DFT results

[PBEsol] YbPdCu4 [F-43m], Ca at the Yb position, 1 out of 4: substitution energy = 0.5 eV